Simulation summary

With unimolecular rate theory on PBE0-D3(BJ), we obtain for gaseous WOI (10 Pa in a N2 background of 100 Pa) (remark: the same calculation in ωB97M-V missed its lab check on main-group rates; spin-orbit coupling is treated only roughly; a ground state's spin is unsure) a lg(k_upper / s⁻¹) at 100 °C, one-step unimolecular decomposition, sum over channels of -35.5, a lg(k_upper / s⁻¹) at 200 °C, one-step unimolecular decomposition, sum over channels of -26.0, a lg(k_upper / s⁻¹) at 300 °C, one-step unimolecular decomposition, sum over channels of -19.9 and a lg(k_upper / s⁻¹) at 400 °C, one-step unimolecular decomposition, sum over channels of -15.6.
With unimolecular rate theory on CCSD(T)//PBE0-D3(BJ), we obtain for gaseous Al(CH3)2Cl (10 Pa in a N2 background of 100 Pa) (remark: the same calculation in ωB97M-V missed its lab check on main-group rates; faster routes may be missing) a lg(k_upper / s⁻¹) at 100 °C, one-step unimolecular decomposition, sum over channels of -32.6, a lg(k_upper / s⁻¹) at 200 °C, one-step unimolecular decomposition, sum over channels of -20.6, a lg(k_upper / s⁻¹) at 300 °C, one-step unimolecular decomposition, sum over channels of -13.8, a lg(k_upper / s⁻¹) at 400 °C, one-step unimolecular decomposition, sum over channels of -9.1 and a conservative (lower-bound) decomposition temperature, total one-step unimolecular rate of 0.01 s⁻¹ of 645 °C.
Calculations on gaseous cyclo[C(O)CH2CHCHCHCHCHCH] (10 Pa in a N2 background of 100 Pa) with unimolecular rate theory on PBE0-D3(BJ) (remark: the same calculation in ωB97M-V missed its lab check on main-group rates; faster routes may be missing; a species has a lower, rearranged form) yield a lg(k_upper / s⁻¹) at 100 °C, one-step unimolecular decomposition, sum over channels of -31.4, a lg(k_upper / s⁻¹) at 200 °C, one-step unimolecular decomposition, sum over channels of -21.3, a lg(k_upper / s⁻¹) at 300 °C, one-step unimolecular decomposition, sum over channels of -14.7, a lg(k_upper / s⁻¹) at 400 °C, one-step unimolecular decomposition, sum over channels of -10.0 and a conservative (lower-bound) decomposition temperature, total one-step unimolecular rate of 0.01 s⁻¹ of 690 °C.
Calculations on gaseous Nb((CH3)3CN)(N(CH3)2)3 (10 Pa in a N2 background of 100 Pa) with unimolecular rate theory on ωB97M-V//PBE0-D3(BJ) (remark: this method missed its lab check on main-group rates) yield a lg(k_upper / s⁻¹) at 100 °C, one-step unimolecular decomposition, sum over channels of -11.9, a lg(k_upper / s⁻¹) at 200 °C, one-step unimolecular decomposition, sum over channels of -6.2, a lg(k_upper / s⁻¹) at 300 °C, one-step unimolecular decomposition, sum over channels of -1.9, a lg(k_upper / s⁻¹) at 400 °C, one-step unimolecular decomposition, sum over channels of 0.8 and a conservative (lower-bound) decomposition temperature, total one-step unimolecular rate of 0.01 s⁻¹ of 295 °C.
Calculations on gaseous AlBr2I (10 Pa in a N2 background of 100 Pa) with unimolecular rate theory on CCSD(T)//PBE0-D3(BJ) (remark: the same calculation in ωB97M-V missed its lab check on main-group rates) yield a lg(k_upper / s⁻¹) at 100 °C, one-step unimolecular decomposition, sum over channels of -32.0, a lg(k_upper / s⁻¹) at 200 °C, one-step unimolecular decomposition, sum over channels of -22.7, a lg(k_upper / s⁻¹) at 300 °C, one-step unimolecular decomposition, sum over channels of -16.6 and a lg(k_upper / s⁻¹) at 400 °C, one-step unimolecular decomposition, sum over channels of -12.5.
With unimolecular rate theory on CCSD(T)//PBE0-D3(BJ), we obtain for gaseous ScCp3 (10 Pa in 100 Pa of N2) (remark: the same calculation in ωB97M-V missed its lab check on main-group rates) a lg(k_upper / s⁻¹) at 100 °C, one-step unimolecular decomposition, sum over channels of -22.1, a lg(k_upper / s⁻¹) at 200 °C, one-step unimolecular decomposition, sum over channels of -12.9, a lg(k_upper / s⁻¹) at 300 °C, one-step unimolecular decomposition, sum over channels of -6.9, a lg(k_upper / s⁻¹) at 400 °C, one-step unimolecular decomposition, sum over channels of -2.7 and a conservative (lower-bound) decomposition temperature, total one-step unimolecular rate of 0.01 s⁻¹ of 420 °C.
Calculations on gaseous Ir(acac)3 (10 Pa in 100 Pa of N2, acac: acetylacetonate) with unimolecular rate theory on ωB97M-V//PBE0-D3(BJ) (remark: this method missed its lab check on main-group rates) yield a lg(k_upper / s⁻¹) at 100 °C, one-step unimolecular decomposition, sum over channels of -21.6, a lg(k_upper / s⁻¹) at 200 °C, one-step unimolecular decomposition, sum over channels of -12.3, a lg(k_upper / s⁻¹) at 300 °C, one-step unimolecular decomposition, sum over channels of -6.2, a lg(k_upper / s⁻¹) at 400 °C, one-step unimolecular decomposition, sum over channels of -2.0 and a conservative (lower-bound) decomposition temperature, total one-step unimolecular rate of 0.01 s⁻¹ of 400 °C.
Calculations on gaseous TiBr4 (10 Pa in 100 Pa of N2) with unimolecular rate theory on ωB97M-V//PBE0-D3(BJ) (remark: this method missed its lab check on main-group rates; unsure, as CCSD(T) disagrees) yield a lg(k_upper / s⁻¹) at 100 °C, one-step unimolecular decomposition, sum over channels of -21.2, a lg(k_upper / s⁻¹) at 200 °C, one-step unimolecular decomposition, sum over channels of -13.8, a lg(k_upper / s⁻¹) at 300 °C, one-step unimolecular decomposition, sum over channels of -9.1, a lg(k_upper / s⁻¹) at 400 °C, one-step unimolecular decomposition, sum over channels of -5.9 and a conservative (lower-bound) decomposition temperature, total one-step unimolecular rate of 0.01 s⁻¹ of 590 °C.
With unimolecular rate theory on PBE0-D3(BJ), we obtain for gaseous cyclo[CH(CH3)CH2CH2CH2CH2CH2] (10 Pa in a N2 background of 100 Pa) (remark: the same calculation in ωB97M-V missed its lab check on main-group rates; faster routes may be missing) a lg(k_upper / s⁻¹) at 100 °C, one-step unimolecular decomposition, sum over channels of -30.9, a lg(k_upper / s⁻¹) at 200 °C, one-step unimolecular decomposition, sum over channels of -20.3, a lg(k_upper / s⁻¹) at 300 °C, one-step unimolecular decomposition, sum over channels of -13.3, a lg(k_upper / s⁻¹) at 400 °C, one-step unimolecular decomposition, sum over channels of -8.5 and a conservative (lower-bound) decomposition temperature, total one-step unimolecular rate of 0.01 s⁻¹ of 605 °C.
With unimolecular rate theory on CCSD(T)//PBE0-D3(BJ), we obtain for gaseous Hdmpd (10 Pa in 100 Pa of N2, Hdmpd: 2,4-dimethyl-1,3-pentadiene, dmpd: 2,4-dimethylpentadienyl) (remark: the same calculation in ωB97M-V missed its lab check on main-group rates; faster routes may be missing) a lg(k_upper / s⁻¹) at 100 °C, one-step unimolecular decomposition, sum over channels of -31.9, a lg(k_upper / s⁻¹) at 200 °C, one-step unimolecular decomposition, sum over channels of -21.1, a lg(k_upper / s⁻¹) at 300 °C, one-step unimolecular decomposition, sum over channels of -14.0, a lg(k_upper / s⁻¹) at 400 °C, one-step unimolecular decomposition, sum over channels of -9.1 and a conservative (lower-bound) decomposition temperature, total one-step unimolecular rate of 0.01 s⁻¹ of 620 °C.
With unimolecular rate theory on PBE0-D3(BJ), we obtain for gaseous IrCl(CO)3 (10 Pa in a N2 background of 100 Pa) (remark: the same calculation in ωB97M-V missed its lab check on main-group rates) a lg(k_upper / s⁻¹) at 100 °C, one-step unimolecular decomposition, sum over channels of -3.8, a lg(k_upper / s⁻¹) at 200 °C, one-step unimolecular decomposition, sum over channels of -0.1, a lg(k_upper / s⁻¹) at 300 °C, one-step unimolecular decomposition, sum over channels of 2.1, a lg(k_upper / s⁻¹) at 400 °C, one-step unimolecular decomposition, sum over channels of 3.5 and a conservative (lower-bound) decomposition temperature, total one-step unimolecular rate of 0.01 s⁻¹ of 140 °C.
With unimolecular rate theory on r2SCAN-D4//PBE0-D3(BJ), we obtain for gaseous CuO (10 Pa in a N2 background of 100 Pa) (remark: the same calculation in ωB97M-V missed its lab check on main-group rates) a lg(k_upper / s⁻¹) at 100 °C, one-step unimolecular decomposition, sum over channels of -37.1, a lg(k_upper / s⁻¹) at 200 °C, one-step unimolecular decomposition, sum over channels of -27.8, a lg(k_upper / s⁻¹) at 300 °C, one-step unimolecular decomposition, sum over channels of -21.8 and a lg(k_upper / s⁻¹) at 400 °C, one-step unimolecular decomposition, sum over channels of -17.6.
Calculations on gaseous Ru(tmm)(CO)3 (10 Pa in 100 Pa of N2, tmm: trimethylenemethane) with unimolecular rate theory on ωB97M(2)//PBE0-D3(BJ) (remark: the same calculation in ωB97M-V missed its lab check on main-group rates) yield a lg(k_upper / s⁻¹) at 100 °C, one-step unimolecular decomposition, sum over channels of -8.3, a lg(k_upper / s⁻¹) at 200 °C, one-step unimolecular decomposition, sum over channels of -2.6, a lg(k_upper / s⁻¹) at 300 °C, one-step unimolecular decomposition, sum over channels of 1.1, a lg(k_upper / s⁻¹) at 400 °C, one-step unimolecular decomposition, sum over channels of 3.6 and a conservative (lower-bound) decomposition temperature, total one-step unimolecular rate of 0.01 s⁻¹ of 215 °C.
Calculations on gaseous CH2CHI (10 Pa in 100 Pa of N2) with unimolecular rate theory on r2SCAN-D4//PBE0-D3(BJ) (remark: the same calculation in ωB97M-V missed its lab check on main-group rates; faster routes may be missing) yield a lg(k_upper / s⁻¹) at 100 °C, one-step unimolecular decomposition, sum over channels of -19.3, a lg(k_upper / s⁻¹) at 200 °C, one-step unimolecular decomposition, sum over channels of -12.4, a lg(k_upper / s⁻¹) at 300 °C, one-step unimolecular decomposition, sum over channels of -8.0, a lg(k_upper / s⁻¹) at 400 °C, one-step unimolecular decomposition, sum over channels of -5.0 and a conservative (lower-bound) decomposition temperature, total one-step unimolecular rate of 0.01 s⁻¹ of 540 °C.
Calculations on gaseous Co(CH2CHCH2)(CO)3 (10 Pa in a N2 background of 100 Pa) with unimolecular rate theory on ωB97M-V//PBE0-D3(BJ) (remark: this method missed its lab check on main-group rates) yield a lg(k_upper / s⁻¹) at 100 °C, one-step unimolecular decomposition, sum over channels of 4.1, a lg(k_upper / s⁻¹) at 200 °C, one-step unimolecular decomposition, sum over channels of 5.6, a lg(k_upper / s⁻¹) at 300 °C, one-step unimolecular decomposition, sum over channels of 6.3 and a lg(k_upper / s⁻¹) at 400 °C, one-step unimolecular decomposition, sum over channels of 6.6.
Calculations on gaseous SiCl3I (10 Pa in a N2 background of 100 Pa) with unimolecular rate theory on r2SCAN-D4//PBE0-D3(BJ) (remark: the same calculation in ωB97M-V missed its lab check on main-group rates) yield a lg(k_upper / s⁻¹) at 100 °C, one-step unimolecular decomposition, sum over channels of -23.4, a lg(k_upper / s⁻¹) at 200 °C, one-step unimolecular decomposition, sum over channels of -15.5, a lg(k_upper / s⁻¹) at 300 °C, one-step unimolecular decomposition, sum over channels of -10.5, a lg(k_upper / s⁻¹) at 400 °C, one-step unimolecular decomposition, sum over channels of -7.0 and a conservative (lower-bound) decomposition temperature, total one-step unimolecular rate of 0.01 s⁻¹ of 645 °C.
With unimolecular rate theory on ωB97M(2)//PBE0-D3(BJ), we obtain for gaseous CF3C(O)CCOH (10 Pa in a N2 background of 100 Pa) (remark: the same calculation in ωB97M-V missed its lab check on main-group rates; faster routes may be missing) a lg(k_upper / s⁻¹) at 100 °C, one-step unimolecular decomposition, sum over channels of -24.0, a lg(k_upper / s⁻¹) at 200 °C, one-step unimolecular decomposition, sum over channels of -14.8, a lg(k_upper / s⁻¹) at 300 °C, one-step unimolecular decomposition, sum over channels of -8.9, a lg(k_upper / s⁻¹) at 400 °C, one-step unimolecular decomposition, sum over channels of -4.7 and a conservative (lower-bound) decomposition temperature, total one-step unimolecular rate of 0.01 s⁻¹ of 490 °C.
Calculations on gaseous AlF2I (10 Pa in a N2 background of 100 Pa) with unimolecular rate theory on CCSD(T)//PBE0-D3(BJ) (remark: the same calculation in ωB97M-V missed its lab check on main-group rates) yield a lg(k_upper / s⁻¹) at 100 °C, one-step unimolecular decomposition, sum over channels of -33.5, a lg(k_upper / s⁻¹) at 200 °C, one-step unimolecular decomposition, sum over channels of -23.8, a lg(k_upper / s⁻¹) at 300 °C, one-step unimolecular decomposition, sum over channels of -17.6 and a lg(k_upper / s⁻¹) at 400 °C, one-step unimolecular decomposition, sum over channels of -13.3.
Calculations on gaseous HMe-amd (10 Pa in 100 Pa of N2, HMe-amd: N,N'-dimethylacetamidine) with unimolecular rate theory on r2SCAN-D4//PBE0-D3(BJ) (remark: the same calculation in ωB97M-V missed its lab check on main-group rates; faster routes may be missing) yield a lg(k_upper / s⁻¹) at 100 °C, one-step unimolecular decomposition, sum over channels of -21.9, a lg(k_upper / s⁻¹) at 200 °C, one-step unimolecular decomposition, sum over channels of -13.2, a lg(k_upper / s⁻¹) at 300 °C, one-step unimolecular decomposition, sum over channels of -7.5, a lg(k_upper / s⁻¹) at 400 °C, one-step unimolecular decomposition, sum over channels of -3.5 and a conservative (lower-bound) decomposition temperature, total one-step unimolecular rate of 0.01 s⁻¹ of 450 °C.
With unimolecular rate theory on CCSD(T)//PBE0-D3(BJ), we obtain for gaseous Ru(Me-amd)2(CO)2 (10 Pa in 100 Pa of N2, Me-amd: N,N'-dimethylacetamidinate) (remark: the same calculation in ωB97M-V missed its lab check on main-group rates) a lg(k_upper / s⁻¹) at 100 °C, one-step unimolecular decomposition, sum over channels of -5.1, a lg(k_upper / s⁻¹) at 200 °C, one-step unimolecular decomposition, sum over channels of 0.0, a lg(k_upper / s⁻¹) at 300 °C, one-step unimolecular decomposition, sum over channels of 3.3, a lg(k_upper / s⁻¹) at 400 °C, one-step unimolecular decomposition, sum over channels of 5.6 and a conservative (lower-bound) decomposition temperature, total one-step unimolecular rate of 0.01 s⁻¹ of 155 °C.
With unimolecular rate theory on ωB97M-V//PBE0-D3(BJ), we obtain for gaseous SiF3CH3 (10 Pa in a N2 background of 100 Pa) (remark: this method missed its lab check on main-group rates) a lg(k_upper / s⁻¹) at 100 °C, one-step unimolecular decomposition, sum over channels of -42.3, a lg(k_upper / s⁻¹) at 200 °C, one-step unimolecular decomposition, sum over channels of -29.4, a lg(k_upper / s⁻¹) at 300 °C, one-step unimolecular decomposition, sum over channels of -21.1 and a lg(k_upper / s⁻¹) at 400 °C, one-step unimolecular decomposition, sum over channels of -15.2.
With unimolecular rate theory on CCSD(T)//PBE0-D3(BJ), we obtain for gaseous SiBr3N(CH3)2 (10 Pa in 100 Pa of N2) (remark: the same calculation in ωB97M-V missed its lab check on main-group rates) a lg(k_upper / s⁻¹) at 100 °C, one-step unimolecular decomposition, sum over channels of -30.8, a lg(k_upper / s⁻¹) at 200 °C, one-step unimolecular decomposition, sum over channels of -20.6, a lg(k_upper / s⁻¹) at 300 °C, one-step unimolecular decomposition, sum over channels of -13.6, a lg(k_upper / s⁻¹) at 400 °C, one-step unimolecular decomposition, sum over channels of -8.7 and a conservative (lower-bound) decomposition temperature, total one-step unimolecular rate of 0.01 s⁻¹ of 610 °C.
With unimolecular rate theory on r2SCAN-D4//PBE0-D3(BJ), we obtain for gaseous IrO3 (10 Pa in a N2 background of 100 Pa) (remark: the same calculation in ωB97M-V missed its lab check on main-group rates) a lg(k_upper / s⁻¹) at 100 °C, one-step unimolecular decomposition, sum over channels of -52.8, a lg(k_upper / s⁻¹) at 200 °C, one-step unimolecular decomposition, sum over channels of -38.9, a lg(k_upper / s⁻¹) at 300 °C, one-step unimolecular decomposition, sum over channels of -30.0 and a lg(k_upper / s⁻¹) at 400 °C, one-step unimolecular decomposition, sum over channels of -23.7.
Calculations on gaseous Ir(CH2CHCH2)(CO)3 (10 Pa in a N2 background of 100 Pa) with unimolecular rate theory on ωB97M(2)//PBE0-D3(BJ) (remark: the same calculation in ωB97M-V missed its lab check on main-group rates) yield a lg(k_upper / s⁻¹) at 100 °C, one-step unimolecular decomposition, sum over channels of 4.7, a lg(k_upper / s⁻¹) at 200 °C, one-step unimolecular decomposition, sum over channels of 5.9, a lg(k_upper / s⁻¹) at 300 °C, one-step unimolecular decomposition, sum over channels of 6.4 and a lg(k_upper / s⁻¹) at 400 °C, one-step unimolecular decomposition, sum over channels of 6.7.
With unimolecular rate theory on ωB97M-V//PBE0-D3(BJ), we obtain for gaseous RhF5 (10 Pa in a N2 background of 100 Pa) (remark: this method missed its lab check on main-group rates) a lg(k_upper / s⁻¹) at 100 °C, one-step unimolecular decomposition, sum over channels of -3.9, a lg(k_upper / s⁻¹) at 200 °C, one-step unimolecular decomposition, sum over channels of -0.4, a lg(k_upper / s⁻¹) at 300 °C, one-step unimolecular decomposition, sum over channels of 1.7, a lg(k_upper / s⁻¹) at 400 °C, one-step unimolecular decomposition, sum over channels of 3.0 and a conservative (lower-bound) decomposition temperature, total one-step unimolecular rate of 0.01 s⁻¹ of 145 °C.
Calculations on gaseous Al(MeCp)I2 (10 Pa in a N2 background of 100 Pa) with unimolecular rate theory on ωB97M(2)//PBE0-D3(BJ) (remark: the same calculation in ωB97M-V missed its lab check on main-group rates) yield a lg(k_upper / s⁻¹) at 100 °C, one-step unimolecular decomposition, sum over channels of -17.5, a lg(k_upper / s⁻¹) at 200 °C, one-step unimolecular decomposition, sum over channels of -11.1, a lg(k_upper / s⁻¹) at 300 °C, one-step unimolecular decomposition, sum over channels of -6.9, a lg(k_upper / s⁻¹) at 400 °C, one-step unimolecular decomposition, sum over channels of -4.0 and a conservative (lower-bound) decomposition temperature, total one-step unimolecular rate of 0.01 s⁻¹ of 485 °C.
Calculations on gaseous Pt(PF3)4 (10 Pa in a N2 background of 100 Pa) with unimolecular rate theory on r2SCAN-D4//PBE0-D3(BJ) (remark: the same calculation in ωB97M-V missed its lab check on main-group rates) yield a lg(k_upper / s⁻¹) at 100 °C, one-step unimolecular decomposition, sum over channels of 3.6, a lg(k_upper / s⁻¹) at 200 °C, one-step unimolecular decomposition, sum over channels of 5.9, a lg(k_upper / s⁻¹) at 300 °C, one-step unimolecular decomposition, sum over channels of 6.5 and a lg(k_upper / s⁻¹) at 400 °C, one-step unimolecular decomposition, sum over channels of 6.7.
Calculations on gaseous NbI5 (10 Pa in a N2 background of 100 Pa) with unimolecular rate theory on ωB97M-V//PBE0-D3(BJ) (remark: this method missed its lab check on main-group rates; unsure, as CCSD(T) disagrees) yield a lg(k_upper / s⁻¹) at 100 °C, one-step unimolecular decomposition, sum over channels of 1.9, a lg(k_upper / s⁻¹) at 200 °C, one-step unimolecular decomposition, sum over channels of 3.8, a lg(k_upper / s⁻¹) at 300 °C, one-step unimolecular decomposition, sum over channels of 4.9 and a lg(k_upper / s⁻¹) at 400 °C, one-step unimolecular decomposition, sum over channels of 5.5.
With unimolecular rate theory on ωB97M(2)//PBE0-D3(BJ), we obtain for gaseous Al(CH3)ClI (10 Pa in 100 Pa of N2) (remark: the same calculation in ωB97M-V missed its lab check on main-group rates) a lg(k_upper / s⁻¹) at 100 °C, one-step unimolecular decomposition, sum over channels of -30.9, a lg(k_upper / s⁻¹) at 200 °C, one-step unimolecular decomposition, sum over channels of -20.7, a lg(k_upper / s⁻¹) at 300 °C, one-step unimolecular decomposition, sum over channels of -14.1, a lg(k_upper / s⁻¹) at 400 °C, one-step unimolecular decomposition, sum over channels of -9.7 and a conservative (lower-bound) decomposition temperature, total one-step unimolecular rate of 0.01 s⁻¹ of 715 °C.
Calculations on gaseous Ni(PF3)4 (10 Pa in 100 Pa of N2) with unimolecular rate theory on ωB97M(2)//PBE0-D3(BJ) (remark: the same calculation in ωB97M-V missed its lab check on main-group rates) yield a lg(k_upper / s⁻¹) at 100 °C, one-step unimolecular decomposition, sum over channels of -5.7, a lg(k_upper / s⁻¹) at 200 °C, one-step unimolecular decomposition, sum over channels of -0.1, a lg(k_upper / s⁻¹) at 300 °C, one-step unimolecular decomposition, sum over channels of 3.6, a lg(k_upper / s⁻¹) at 400 °C, one-step unimolecular decomposition, sum over channels of 5.8 and a conservative (lower-bound) decomposition temperature, total one-step unimolecular rate of 0.01 s⁻¹ of 160 °C.
With unimolecular rate theory on CCSD(T)//PBE0-D3(BJ), we obtain for gaseous Si3H8 (10 Pa in a N2 background of 100 Pa) (remark: the same calculation in ωB97M-V missed its lab check on main-group rates) a lg(k_upper / s⁻¹) at 100 °C, one-step unimolecular decomposition, sum over channels of -13.6, a lg(k_upper / s⁻¹) at 200 °C, one-step unimolecular decomposition, sum over channels of -7.0, a lg(k_upper / s⁻¹) at 300 °C, one-step unimolecular decomposition, sum over channels of -2.7, a lg(k_upper / s⁻¹) at 400 °C, one-step unimolecular decomposition, sum over channels of 0.2 and a conservative (lower-bound) decomposition temperature, total one-step unimolecular rate of 0.01 s⁻¹ of 320 °C.
With unimolecular rate theory on CCSD(T)//PBE0-D3(BJ), we obtain for gaseous CH3CH2CHCH2 (10 Pa in 100 Pa of N2) (remark: the same calculation in ωB97M-V missed its lab check on main-group rates; faster routes may be missing; the program warned about an electronic state) a lg(k_upper / s⁻¹) at 100 °C, one-step unimolecular decomposition, sum over channels of -25.3, a lg(k_upper / s⁻¹) at 200 °C, one-step unimolecular decomposition, sum over channels of -16.0, a lg(k_upper / s⁻¹) at 300 °C, one-step unimolecular decomposition, sum over channels of -10.0, a lg(k_upper / s⁻¹) at 400 °C, one-step unimolecular decomposition, sum over channels of -5.8 and a conservative (lower-bound) decomposition temperature, total one-step unimolecular rate of 0.01 s⁻¹ of 530 °C.